Calculated properties

r2SCAN gives vacancy-mediated migration of Rh in orthorhombic TiSi$_2$ (#63) (on the Si site, paired with a V_Si, axes a < c < b) (remark: this method missed its lab check) a Q at fixed vacancy concentration of 1.39 eV. r2SCAN gives an O atom (bonded to 2 In and 2 Ga; 3.05 Å from the defect) at interstitial H (charge -1; as H on metal; nearest metals Ga at 1.8 Å, In at 1.9 Å, Ga at 2.5 Å, Ga at 2.9 Å and Ga at 3.1 Å) in non-crystalline In-Ga oxide of metal composition In:Ga = 2:1 (remark: such values missed their lab check; a learned potential made the glass; usually not the lowest form at this charge) a ¹⁷O NMR quadrupolar coupling parameter C_Q of 2.62 MHz and a η$_Q$ of 0.45. r2SCAN with half a core hole predicts that an O atom (neighbours In at 2.05 Å (which has 5 O), In at 2.09 Å (6 O), In at 2.10 Å (4 O); 2.18 Å from the defect) at an O vacancy (charge +2; the missing O was bonded to 4 In; nearest metals In at 2.2 Å, In at 2.4 Å, In at 2.7 Å, In at 2.8 Å and In at 3.5 Å) in amorphous In-Ga-Zn oxide (In:Ga:Zn = 10:1:1) (1 eV broadening, energy scale calibrated to ZnO's measured peak) (remark: not checked against measurements; a learned potential made the glass) has a σ$_{peak}$ (O K-edge absorption, 1st of 4 peaks) of 1.05 Mb, an O K-edge XAS peak cross-section (peak 2 of 4) of 0.75 Mb, a maximum cross-section of the 3rd of 4 peaks in the O K-edge absorption spectrum of 0.61 Mb and an O K-edge absorption cross section at the 4th of 4 peaks of 0.56 Mb. DD-PBE0 on HSE06 geometries predicts that Co on B's site in BN (F-43m) (charge +1, spin 1/2, about Cs symmetry, nucleus: Co with 4 N at 1.74 to 1.75 Å, part of the defect and with the most spin) (remark: not checked against measurements) has a ⁵⁹Co nuclear quadrupole coupling constant of -114 MHz. rev-vdW-DF2 predicts that the surface reaction in which Rh(chd)* and O* give Rh(cyclo[CH$_2$CHCHCHCHCH])* and OH* on a Rh(100) slab (chd: 1,3-cyclohexadiene) (remark: a lower path, on which other bonds change too, may exist) has a d$_{TS}$(C-H), breaking bond of 1.32 Å, a length of the forming H-O bond in the transition state of 1.26 Å, a ν$_{imag}$ of the transition state (magnitude, slab frozen) of 1255 cm⁻¹, a net Bader charge of the adsorbate at the transition state of -0.54 e and a zero-point energy correction to the forward activation energy of -0.12 eV. r2SCAN predicts that an O atom (bonded to 3 Ga; 2.92 Å from the defect) at interstitial H (charge -1; as a hydroxyl; nearest metals Ga at 2.4 Å, Ga at 2.6 Å, Ga at 2.7 Å, Ga at 2.7 Å and Ga at 2.8 Å) in non-crystalline In-Ga oxide of metal composition In:Ga = 1:5 (remark: not checked against measurements; a learned potential made the glass; metals trap two of the electrons, and in HSE06 such forms are almost never as stable as charge +1; without the cell's charged background, about 0.2 eV higher per unit of positive charge; with the core hole its sign may differ) has an initial-state contribution to the O 1s binding energy shift from the average over O atoms in the defect-free film of -0.25 eV and an initial-state O 1s core-level shift (CLS) from the same atom's binding energy in the pristine structure of -0.13 eV. r2SCAN ΔSCF on r2SCAN+rVV10 geometries gives an O atom (in C4H13HfN2O; bonded to H and Hf; accepting an H bond from O) of the adsorbed product of the step O-Hf(NMe2)3* + H2O → O-Hf(NMe2)2(OH)* + HNMe2 (earlier: Hf(NMe2)4 binds at O-H and loses NMe2 as HNMe2) on InGaZnO$_4$ (amorphous, 6.9 surface OH per nm²) (areal coverage of 0.86 per square nanometer) (remark: its lab check passed, but had no case like this; one small patch, and a learned potential made the glass; the surface is metastable, as it has a lower form; the product may have lower forms) an O 1s binding energy (referenced to the vacuum level of the adsorbate-free surface, calibrated to one measured line) of 536.13 eV, an O 1s relative binding energy (substrate line set to zero) of 1.58 eV, an O 1s core-level shift excluding final-state screening, relative to the same line of the substrate of 0.25 eV and a core-hole screening contribution to the O 1s BE shift relative to the substrate signal of 1.33 eV. rev-vdW-DF2 predicts that the band of the umbrella of CH3 bonded to Si (3 modes per cell) at the reacting site after the step O-H* + SiMe3(NMe2) → O-SiMe3* + HNMe2 on hydroxylated alpha-Al$_2$O$_3$ (1-102) carrying 4.1 × 10¹⁴ terminal and 4.1 × 10¹⁴ bridging OH per cm² (lateral cell size 1.2 nm²) (remark: such values missed their lab check in r2SCAN+rVV10; the product may have lower forms) has an ω$_{harm}$ (intensity-weighted mean) of 1230 cm⁻¹. G0W0@ωB97X-D3(BJ)//ωB97X-D3(BJ) gives gaseous AlMe2(NC4H8) (name: dimethyl(pyrrolidino)aluminium) (remark: not checked against measurements) a binding energy of occupied level 2 counted down from the HOMO, degenerate levels counted once of 10.1 eV, a binding energy of occupied level 3 counted down from the HOMO, degenerate levels counted once of 11.0 eV, a binding energy of occupied level 4 counted down from the HOMO, degenerate levels counted once of 11.6 eV, a binding energy of occupied level 5 counted down from the HOMO, degenerate levels counted once of 12.0 eV, a binding energy of occupied level 6 counted down from the HOMO, degenerate levels counted once of 12.9 eV and a binding energy of occupied level 7 counted down from the HOMO, degenerate levels counted once of 12.9 eV. HSE06 on r2SCAN geometries predicts that the 3C polytype of SiC (F-43m) with beryllium substituting for 6.25% of the silicon at a dopant density of 3.0×10²¹ cm⁻³ (non-SOC calculation, ordered array of charge-neutral dopants, undoped r2SCAN cell parameters, dopant point group -43m) (remark: not checked against measurements; another form is close in energy, and other methods may prefer it; its carriers are neither clearly free nor bound; the valence band edge is ill-defined) has a theoretical mean energy of the lowest minority-spin impurity band in the gap above the valence band edge of 0.28 eV, a theoretical bottom of the lowest-lying minority-spin impurity band within the bandgap, relative to the VBM of -0.04 eV, a theoretical top of the lowest minority-spin impurity band in the gap above the valence band edge of 0.83 eV, a filling of the lowest minority-spin dopant-induced band in the energy gap of 18 %, a Be character of the lowest minority spin in-gap impurity band of 12 % and a contribution from atoms neighbouring the Be impurity to the lowest-lying minority-spin defect band in the gap of 43 %. r2SCAN+rVV10 gives a Hf$_{0.5}$Zr$_{0.5}$O$_2$(001) thin-film capacitor (monoclinic P21/c phase, Ir(110) electrodes, short-circuited) (8 cation planes thick, ordered alloy, clamped to the polar phase's lattice, twofold axis a along the polar phase's long axis, fcc Ir strained to fit the film, abrupt single-domain model, at the wider of its two interfaces) (remark: not checked against measurements) an interlayer spacing between the last cation layer of the film and the first electrode layer of 2.65 Å, an out-of-plane buckling of the electrode's atomic layer adjacent to the film of 0.27 Å, a net Bader charge on the half of the electrode adjacent to the interface of -0.32 e/nm², a mean QTAIM charge of the outermost O atoms in the film of -1.17 e and a maximum protrusion of film oxygen beyond the film's outermost cations of 1.08 Å. DD-PBE0 on HSE06 geometries predicts that the $\mathrm{Tc_{Ti}}$ defect in rutile TiO$_2$ (#136) (charge 0, spin 3/2, about D2h symmetry, nucleus: Tc with 6 O at 1.99 to 2.00 Å, part of the defect and with the most spin) (remark: not checked against measurements) has a C$_Q$(⁹⁹Tc) of -6.99 MHz. LDA gives Y,Ta co-doped antipolar orthorhombic Pbca HfO$_2$ with 6.25% Y and 6.25% Ta on the cation sites (Hf$_{28}$Y$_2$Ta$_2$O$_{64}$ SQS supercell, one configuration, matched to the polar phase's (001) plane at +2% biaxial strain, own lowest-energy orientation) (remark: not checked against measurements) a film energy relative to the polar orthorhombic phase (Pca2_1) film of -26.0 meV per formula unit. DD-RSH-CAM predicts that the $\mathrm{Ni_{Ti}}$ defect in rhombohedral Pb$_2$ZrTiO$_6$ (#160) (remark: less sure for a partly filled d or f shell; this method missed its lab check) has a (2+/2-) level relative to the valence band maximum of 0.62 eV and a (2+/2-) level's depth below the conduction band minimum of 3.80 eV. r2SCAN predicts that an O atom (bonded to 2 In, 1 Ga and 1 Zn; 2.67 Å from the defect) at an O vacancy holding two H (charge 0; as two H on metals; the missing O was bonded to 1 In, 1 Ga and 2 Zn; nearest metals Ga at 1.6 Å, Zn at 1.9 Å, In at 2.5 Å, Zn at 2.7 Å and Zn at 3.4 Å) in amorphous oxide with a metal composition of In:Ga:Zn = 4:2:3 (remark: such values missed their lab check; a learned potential made the glass) has a ¹⁷O NMR quadrupolar coupling parameter C_Q of -2.34 MHz and a η$_Q$ of 0.59. r2SCAN ΔSCF on r2SCAN+rVV10 geometries gives an O atom (in C6H13O3V; bonded to C and V) of the adsorbed product of the step O-VO(OiPr)2* + H → O-VO(OiPr)(OCMe2)* + H2 (earlier: VO(OiPr)3 binds at O-H and loses OiPr as iPrOH) on α-cristobalite SiO$_2$(101) surface with 4.9 single silanol groups per nm² (areal coverage of 0.61 per square nanometer) (remark: its lab check passed, but had no case like this; the product may have lower forms) an O 1s core-level shift excluding final-state screening, relative to the same line of the substrate of 0.88 eV. HSE06 gives oxygen interstitial (O_i) in a-In-Ga-Zn-O with In:Ga:Zn = 2:1:2 (site hosting a peroxide (O₂²⁻) unit at defect charge 0, one O lying 1.94 and 1.95 Å from two Zn, the other 1.90 Å from Ga and 2.10 Å from Zn, electron chemical potential at the CBM, ½O$_2$ reference state) (remark: a learned potential made the glass; not checked against measurements, and a related check on crystals missed; one site in one model; includes a lasting rearrangement of the glass) an energy of formation for charge state -2 of -0.67 eV. r2SCAN on HSE06 geometries gives the $\mathrm{Mn_{La}}$ defect in hexagonal La$_2$O$_3$ (charge +1, spin 3/2, about Cs symmetry, nucleus: La with 7 O at 2.35 to 2.71 Å, 4.02 Å from the atom with the most spin, mean of 2 alike) (remark: this charge is never the stable one) a local spin population from Voronoi analysis of 0.007 electrons. TASK on r2SCAN geometries predicts that α-Ga$_2$O$_3$ (R-3c) doped with W on 1.56% of the Ga sites (6.5×10²⁰ cm⁻³) (periodically repeated neutral dopants, lattice constants fixed at the undoped r2SCAN values, no SOC) (remark: not checked against measurements) has an E$_V$(doped) − E$_V$(undoped) with the host cores aligned of -0.015 eV, a spectral weight retained by the valence band edge of 98 %, a W contribution to the valence band maximum of 0.1 %, a spin splitting at the top of the valence band (E$_{minority}$ − E$_{majority}$) of 0.004 eV, a CBM energy of the doped crystal relative to the pristine CBM, after alignment at the host cores of 0.042 eV and a spectral weight retained by the conduction band edge of 99 %. LAK on r2SCAN geometries gives an O atom (bonded to 4 Zn; 3.44 Å from the defect) at interstitial H (charge -1; as H on metal; nearest metals Zn at 1.6 Å, Zn at 1.7 Å, Ga at 3.3 Å, Zn at 3.4 Å and Zn at 3.5 Å) in non-crystalline Ga-Zn oxide of metal composition Ga:Zn = 1:5 (remark: such values missed their lab check; a learned potential made the glass; usually not the lowest form at this charge; includes a lasting rearrangement of the glass) a ¹⁷O NMR quadrupolar coupling parameter C_Q of 1.21 MHz. optB86b-vdW gives the HfSSe-on-ZrS$_2$ bilayer, with the HfSSe layer ordered S-Hf-Se upward, going from AbC AbC to AbC BcA stacking by sliding (site order bottom to top, uppercase = anion, coherently strained layers) (remark: not checked against measurements; sensitive to the choice of valence shells) a layer–layer binding energy E$_b$ in the AbC AbC stacking of 21.88 meV/Å², a sliding energy barrier from AbC AbC stacking of 29.25 meV per unit cell, a sliding barrier normalized by interface area, out of AbC AbC stacking of 2.519 meV/Å², a sliding barrier starting from the AbC BcA stacking configuration of 2.89 meV per unit cell and a peak sliding shear stress from the AbC AbC stacking configuration of 464 MPa. r2SCAN+rVV10 predicts that polar orthorhombic (Pca21) HfO2 with Sc on 6.25% of the cation sites and compensating vacancies on 1.56% of the O sites ((111) film at -3% biaxial strain, one quasi-random Hf30Sc2O63 cell, uniform polarization reversal with oxygen crossing the cation planes, through Pbcm) has an average anion displacement relative to the cations of 0.672 Å and an effective charge of an anion over its travel of -2.02 e. LAK on r2SCAN geometries predicts that an O atom (bonded to 2 Ga and 1 Zn; 3.62 Å from the defect) at an O vacancy (charge +2; the missing O was bonded to 2 Ga and 1 Zn; nearest metals Ga at 2.1 Å, Zn at 2.1 Å, Ga at 2.5 Å, Zn at 2.8 Å and Ga at 3.1 Å) in non-crystalline Ga-Zn oxide of metal composition Ga:Zn = 2:1 (remark: such values missed their lab check; a learned potential made the glass; includes a lasting rearrangement of the glass) has a ¹⁷O NMR quadrupolar coupling parameter C_Q of 5.64 MHz. DD-r2SCAN gives $\mathrm{Al_{Hf}}$-$\mathrm{Ta_{Hf}}$ in monoclinic HfO$_2$ (minimum-energy configuration at every charge state) (remark: the pair may not be bound; the supercell may bias an open shell's anisotropy; not checked against measurements) an algebraically smallest eigenvalue of P$_{ij}$, the elastic dipole tensor, in the -2 charge state with E$_F$ at the valence-band edge (positive if the crystal expands) of -16.5 eV, a P$_2$ (principal elastic dipole components ordered P$_1$ ≤ P$_2$ ≤ P$_3$, positive = expansive), q = -2, E$_F$ = E$_{VBM}$ of -0.3 eV and a most positive principal value of the elastic dipole tensor for charge state -2, Fermi level pinned at the VBM (positive for an expansive defect) of 3.5 eV. HSE06-D3(BJ)//r2SCAN+rVV10 gives the reaction H* + H* → H2(g) (recombinative desorption) at two bonded surface atoms (Ga-H and N-H) on otherwise clean GaN(10-10) at ε$_∥$ = −1.5% (1.28 nm² slab cell) (remark: r2SCAN+rVV10 missed its lab check on barriers) an activation energy E$_a$ of 2.58 eV and a reverse activation energy from the adsorbed products of 0.72 eV. r2SCAN+rVV10 gives Si-substituted Hf$_{0.5}$Zr$_{0.5}$O$_2$ in the antipolar orthorhombic Pbca structure (3.12% of cation sites) with uncompensated vacancies on 3.12% of the O sublattice (cell and ions relaxed to zero stress, single Zr$_{16}$Hf$_{15}$SiO$_{62}$ SQS cell) (remark: an electronic state is unsure) an effective coordination number of O of 3.3 and an average first-shell bond length of O of 2.119 Å. r2SCAN + transition-state theory predicts that substitutional F at the O site in a-InGaZnO with In:Ga:Zn = 1:3:2 (mean of the values at the individual sites) (remark: a learned potential made the glass; not checked against measurements; a lower hop is often missed; one hop doesn't show how mobile it is) has a log10 of the F jump frequency per second via the lowest-barrier path, q = +1, at 100 °C of -9.2, a log10 of the F jump frequency per second via the lowest-barrier path, q = +1, at 250 °C of -2.9 and a log10 of the F jump frequency per second via the lowest-barrier path, q = +1, at 400 °C of 0.5. HSE06 gives a normal Si–Si bond plus one extra N atom near the interface of SiO$_2$ with Si$_{0.5}$Ge$_{0.5}$(001) pseudomorphically strained to Si (z = 1.6 Å into Si$_{0.5}$Ge$_{0.5}$, with z = 0 at interface 1) (remark: one site in one model; a metastable level; the defect moves or rebonds away from this site; its rebonding leaves an atom further out short of a bond; this method missed its lab check) a defect transition level (+1/0) above E$_V$ of Si$_{0.5}$Ge$_{0.5}$ of 0.73 eV. r2SCAN on HSE06 geometries predicts that $\mathrm{Ag_{Zn}}$-$\mathrm{V_{Zn}}$ in ZnO (charge +1, spin 1, about C1 symmetry, nucleus: Ag with 4 O at 1.89 to 2.25 Å, part of the defect, 4.67 Å from the atom with the most spin) (remark: transition-metal guests' couplings missed their lab check; the ground state is unsure) has a ¹⁰⁷Ag isotropic hyperfine parameter A$_{iso}$ of 1.61 MHz and a b(¹⁰⁷Ag) (A∥ = a + 2b) of 0.56 MHz. optB88-vdW//rev-vdW-DF2 predicts that the reaction ZrI4(g) + 4 SiH3N(CH3)2(g) → ZrSi2(s) + 4 CH3NCH2(g) + 2 SiI2(g) + 8 H2(g) (remark: this method missed its lab check, putting depositions too far uphill) has a ΔE$_{el}$ for the reaction of 8.85 eV, a reaction Gibbs energy at 200 °C with all gaseous species at partial pressures of 1 bar of 2.40 eV, a reaction Gibbs energy at 300 °C with all gaseous species at partial pressures of 1 bar of 1.27 eV and a reaction Gibbs energy at 400 °C with all gaseous species at partial pressures of 1 bar of 0.13 eV. harmonic transition-state theory on RPBE//rev-vdW-DF2 gives the reaction NiCp(NO)* → Ni(NO)* + (Cp)* on Ni(111) (remark: only an estimate, as no saddle converged) a 200 °C forward rate constant, log10(k/s⁻¹) of -1.5, a 300 °C forward rate constant, log10(k/s⁻¹) of 0.9, a 400 °C forward rate constant, log10(k/s⁻¹) of 2.6 and a log10 γ at 300 °C, γ = reaction probability per gas-surface collision of -11.8. HSE06 on r2SCAN geometries predicts that an In atom (neighbours O at 2.03 and 2.05 Å; H at 2.30 Å; nearest metal Zn at 3.17 Å; 2.3 Å from the defect) with the most spin in its sphere at an O vacancy holding one H (charge 0; as H on metal; the missing O was bonded to 1 In and 2 Zn; nearest metals Zn at 1.8 Å, Zn at 1.9 Å, In at 2.5 Å, Zn at 2.8 Å and In at 3.0 Å) in amorphous oxide with a metal composition of In:Ga:Zn = 1:1:4 (remark: not checked against measurements; a learned potential made the glass; this method's Ga and In couplings were 30 to 70% too small in two measured radicals; the isotropic part lacks core polarization; this form is never the stable one in HSE06) has a ¹¹⁵In isotropic hyperfine coupling constant of 6291 MHz, a ¹¹⁵In A-tensor principal value (smallest by absolute value) of 6181 MHz, a principal ¹¹⁵In hyperfine coupling constant of intermediate magnitude of 6201 MHz and a ¹¹⁵In HFCC (largest-magnitude principal component) of 6492 MHz.